{"formula": "La2AgAs", "sg": "Cmcm", "case": "(001) surface, 8.8 Å film", "xc": "DFT-HSE06", "remark": "doubtful: it includes the strain energy of another functional's geometry", "surface energy per unit area [J m⁻²]": 0.6}
{"formula": "ZnAs2F12", "sg": "P-1", "case": "sheet, 1 monolayer", "xc": "SCAN+rVV10", "theoretical lowest direct bandgap [eV]": 5.203}
{"formula": "CuF3", "case": "neutral F vacancy in a sheet, 32-atom cell, F-rich", "xc": "r²SCAN+D3(BJ)-ATM", "defect formation energy [eV]": 2.0}
{"formula": "Sc3ZrGe2C2", "sg": "P3m1", "case": "Mg substituting for Sc (site 1 of 3), 1 in 12", "xc": "r²SCAN+SOC", "remark": "doubtful: it includes the strain energy of another functional's geometry", "energy of substitution [eV]": 2.1}
{"formula": "Sc3P", "sg": "Pnma", "case": "neutral missing Sc atom (VSc) (14-fold site), supercell of 32 atoms", "xc": "DFT-HSE06", "DOS near EF (about ±0.4 eV) [states/eV per atom]": 0.613}
{"formula": "Ti5Mo3", "sg": "Pmm2", "xc": "DFT-HSE06", "DOS near EF (about ±0.4 eV) [states/eV per atom]": 1.000}
{"formula": "MgAgSn", "sg": "F-43m", "xc": "DFT-PBEsol", "DOS near EF (about ±0.2 eV) [states/eV per atom]": 0.354, "avg. Fermi velocity vF [10⁵ m/s]": 9.947, "GH [GPa]": 24.41, "VRH-averaged elastic modulus E [GPa]": 64.99, "elastic stiffness c11 [GPa]": 88.73, "elastic stiffness c12 [GPa]": 51.83}
{"formula": "Pt6AgIn", "sg": "P4/mmm", "case": "neutral missing In atom (VIn), supercell of 32 atoms", "xc": "DFT-PBEsol", "DOS near EF (about ±0.4 eV) [states/eV per atom]": 0.843}
{"formula": "NbPt12Al3", "sg": "P4/mmm", "xc": "DFT-PBEsol", "DOS near EF (about ±0.4 eV) [states/eV per atom]": 0.451}
{"formula": "TaCo6Ge6", "sg": "P6/mmm", "xc": "DFT-PBEsol", "average volume per atom [Å³ per atom]": 13}
{"formula": "NbW2Ge2Si4", "sg": "I4mm", "case": "(110) slab, slab thickness = 9.2 Å", "xc": "BLYP", "remark": "doubtful: it includes the strain energy of another functional's geometry", "surface energy per unit area [J m⁻²]": 1.3}
{"formula": "Mo2Se3Te", "sg": "P2/m", "case": "sheet, 2 layers", "xc": "r²SCAN+D3(BJ)", "E_vac − E_CBM [eV]": 3.7}